Within Meep, on r2SCAN+rVV10, the Pd-Ag-Bi compound Pd<sub>3</sub>AgBi in P2<sub>1</sub>/m is found to have a photomask dense-line image contrast of 96.1 % and a two-pitch best-focus delta of the mask of 8.1 nm.
The (211) surface of RuIr3O8 in Immm was studied in r2SCAN meta-GGA, where its surface energy per unit area equals 1.9 J/m².
Within r2SCAN+rVV10, CaGa<sub>2</sub>I<sub>6</sub> (calcium gallium iodide) in R3 is found to have a K<sub>0</sub> of 11 GPa.
Within r2SCAN meta-GGA, the (11-1) surface of Sr2GdBiO6 in P21/c is found to have a surface energy per unit area of 1.1 J/m².
Na3AlAs2 in Ibam was studied in PBEsol, with HSE06's band energies, where its acoustic-phonon resistivity share ρ<sub>ac</sub>/ρ for electrons (nearest 5%) equals 0.00 %, its electron momentum relaxation time equals 31 fs, its electron mobility μ<sub>e</sub> along the most favorable axis, from full electron–phonon matrix elements equals 330 cm2/V·s, its abs(S) at n<sub>e</sub> = 10¹⁸ cm⁻³ (same model) equals 260 μV/K, its conduction-band density-of-states mass from the HSE06 band structure equals 0.17 m0 and its weighted electron mobility μ(m*<sub>DOS</sub>/m<sub>e</sub>)^(3/2) equals 22 cm2/V·s.
Within r2SCAN, for the best-conducting or the mean polarisation, the Y-Co-In compound Y<sub>2</sub>Co<sub>2</sub>In in Cmmm (remark: above a zero of ε1 at 1.04 eV that is too damped to count) is found to have a lowest plasmon energy (best-conducting or mean polarization) of 13.17 eV.
Within Boltzmann equation in r2SCAN, with Ag's mass set to 24, AgMn4Se8 in F-43m (temperature: 300, mass of: Ag, mass: 24.0) (remark: without scattering by electrons or spins; metallic, and in good metals electrons carry most of the heat; the lattice part leaves out scattering by electrons, so may be too high) is found to have a κ<sub>L</sub> along b at 300 K (r2SCAN, phonon BTE, modified mass for one element) of 3.51 W/m·K and a phonon thermal conductivity in the c direction at 300 K from the BTE with r2SCAN force constants and one element assigned a different mass of 3.51 W/m·K.
HgSbAs in P3m1 was studied in optB86b-vdW, where its magnetic moment per atom equals 0.0 Bohr magnetons per atom.